Simulation summary

elpasolite Rb2NaCrF6 by HISS => largest spin moment on one atom 2.593 μB
VTe3 (P21/m, #11), 2D form, 1 monolayer by HSE06+D3(BJ) (remark: doubtful: the run may have ended in a false, metastable or unconverged electronic or spin state) => largest spin moment on one atom 1.616 μB
Hf4CrN3 (P63/mmc) by HSE12s => largest spin moment on one atom 3.617 μB
Sr4RuGaO8 (Cmmm, #65) by DFT (r2SCAN) (remark: not the ground state) => largest spin moment on one atom 1.717 μB
(100)-oriented Cd4FeOSe4 surface (I-4, #82), 18.1 Å slab by hybrid DFT (HSE06) => largest spin moment on one atom 3.549 μB
BiInMn2O6 (R3, #146) by DFT (PBEsol) => largest spin moment on one atom 3.652 μB
VPt2S3Se3 (Cm, #8), 2D form, 2L by rev-vdW-DF2 (remark: doubtful: the smearing may have much effect on the result) => largest spin moment on one atom 1.126 μB
Mn2Sn3O8 (C2/m), (100) surface, 10.0 Å film by DFT (r2SCAN) => largest spin moment on one atom 4.294 μB
CsYMnBr6 (P312, #149) by EV93 => largest spin moment on one atom 4.470 μB
BaIrPtO6 (P312) by LAK => largest spin moment on one atom 1.498 μB
NaNiO2 (P21/c), (010) surface, 7.5 Å film by HISS => largest spin moment on one atom 1.704 μB
DyWB4 (Pbam, #55) by HSEsol => largest spin moment on one atom 5.009 μB
(11-20)-oriented Co3PdNi2 surface (P-6m2, #187), 7.6 Å slab by hybrid DFT (HSE06) (remark: doubtful: the run may have ended in a false, metastable or unconverged electronic or spin state) => largest spin moment on one atom 2.306 μB
(010)-oriented MnCu2Zn6 surface (C2/m, #12), 7.6 Å slab by hybrid DFT (HSE06) (remark: not the ground state) => largest spin moment on one atom 4.239 μB
(100)-oriented NiTa2O6 surface (P42/mnm, #136), 7.1 Å slab by hybrid DFT (HSE06) => largest spin moment on one atom 1.755 μB
VP2O7 (P21) by DFT (r2SCAN) => largest spin moment on one atom 0.872 μB